DFT results

LiBiO3 [R-3c, rhombohedral]
functional: HSE03
theoretical direct gap Eg,dir: 1.492 eV
experiment: LiBiO3 (Pccn): band gap 1.63 eV

ordered Hf1.5Ti1.5N2O3 [Cm, monoclinic], +2.4% biaxial strain in the (001) plane
functional: r2SCAN meta-GGA
remark: doubtful
energy difference ΔE with respect to the unstrained lattice: 18.07 meV atom⁻¹

Mg2BiCl [R3m, rhombohedral]
functional: DFT (PBE)
wavenumber of the lowest-lying optical phonon at the Brillouin zone centre (negative if imaginary): -44.12 cm⁻¹

Co4C2AsCl [P-6m2], at 2 GPa
functional: r2SCAN meta-GGA
volumetric change: -1.024 %